First-principles data

- Ni2GeSi (Pmn21), (001) surface, ending in Ge over Ni: r²SCAN work function 4.60 eV
- eta2-CuAl, (010) surface plane, CuAl termination above CuAl: r²SCAN work function 4.74 eV
- manganese iron silicide MnFe3Si4 (R3), (01-12) surface plane, Si termination above FeSi: r²SCAN work function 4.91 eV
- Zr4SbAsP2 (P-6m2), (10-10) surface plane, Sb (out of Zr2Sb) termination above 2 Zr (out of Zr2As) and 2 P: r²SCAN work function 4.20 eV
- intermetallic CaCu4Al8 (I4/mmm), (110) surface plane, 2 Al termination above 2 Al and 2 Cu: r²SCAN work function 4.37 eV
- intermetallic SrPtAuSn2 (P4/nmm), (101) surface plane, AuSn termination above PtSn: r²SCAN work function 4.55 eV
- yttrium iron germanide YFe2Ge2 (I4/mmm), (101) surface plane, a half-occupied layer of Y termination above Fe: r²SCAN work function 2.80 eV
- intermetallic DyMn6Sn6 (P6/mmm), (10-10) surface plane, 2 Sn termination above 4 Mn: r²SCAN work function 4.43 eV
- strontium nickel copper silicide Sr2Ni3CuSi2 (P3m1), (10-10) surface plane, SrNi2 termination above 2 Si: r²SCAN work function 3.10 eV
- zirconium copper oxide Zr4CuO2 (Cmcm), (001) surface plane, Zr termination above O: r²SCAN work function 3.46 eV
- intermetallic Sr8Rh5 (Pm-3m), (100) surface plane, a half-occupied layer of Rh termination above 4 Sr: r²SCAN work function 3.19 eV
- CuCr2O6 (P-1), (010) surface, ending in half a plane of Cu over O: r²SCAN work function 6.11 eV
- zirconium titanium nitride Zr3TiN (C2/m), (110) surface plane, Zr termination above Zr, Zr and Zr: r²SCAN work function 3.86 eV
- intermetallic VCr2Ga (Ama2), (011) surface plane, a half-occupied layer of Cr termination above Cr2Ga: r²SCAN work function 4.17 eV
- Y3Ag2Zn9 (Immm), (011) surface, ending in Zn over Zn and YAgZn: r²SCAN work function 4.11 eV
- scandium silver germanide ScAgGe (P-62m), (10-10) surface plane, a half-occupied layer of Ag termination above ScAgGe: r²SCAN work function 4.19 eV
- intermetallic Ca3Ni4In4 (I-43m), (211) surface plane, Ca (out of CaNiIn) termination above In: r²SCAN work function 3.16 eV
- barium aluminum silicide Ba5Al5Si (P-6m2), (10-11) surface plane, Al termination above Ba: r²SCAN work function 2.30 eV
- tungsten nickel phosphide W2NiP3 (C2/m), (001) surface plane, W termination above P: r²SCAN work function 3.94 eV
- strontium gadolinium oxide Sr2GdO4 (Pbam), (100) surface plane, Sr termination above O: r²SCAN work function 2.21 eV
- antiperovskite La3InO (Pm-3m), (111) surface plane, La3In termination above O: r2SCAN+rVV10 work function 3.08 eV
- neodymium rhodium silicide NdRhSi2 (Cmcm), (010) surface plane, a half-occupied layer of Si termination above Si: r²SCAN work function 5.30 eV
- intermetallic LaRhIn (P-62m), (11-21) surface plane, a half-occupied layer of RhIn termination above La: r²SCAN work function 3.47 eV
- titanium vanadium nitride Ti3VN4 (Pm-3m), (210) surface plane, Ti2N2 termination above TiVN2: r²SCAN work function 2.90 eV
- intermetallic Sr3Ag4In4 (Immm), (121) surface plane, In termination above Ag: r²SCAN work function 3.38 eV
- Pr5B2C5 (P4/ncc), (100) surface plane, Pr termination above C and B: r²SCAN work function 2.62 eV
- intermetallic Ta3W (Cmmm), (111) surface plane, a half-occupied layer of W termination above Ta: r²SCAN work function 4.45 eV
- C15 PuNi2, (100) surface plane, a half-occupied layer of Ni termination above Pu: r²SCAN work function 3.37 eV
- Tb16B4Br23 (C2/m), (11-1) surface plane, Br (out of 3 Br) termination above Br, Br, Tb, 2 Br (out of 3 Br) and Tb: r2SCAN+rVV10 work function 3.88 eV
- Sc6As2S (C2/m), (010) surface, ending in Sc6As2S over Sc6As2S: r²SCAN work function 3.37 eV
- hafnium thallium carbide Hf2TlC (P63/mmc), (0001) surface plane, Tl termination above Hf: r²SCAN work function 4.33 eV
- TiPd6In (P4/mmm), (101) surface, ending in half a plane of PdIn over 2 Pd: r²SCAN work function 4.41 eV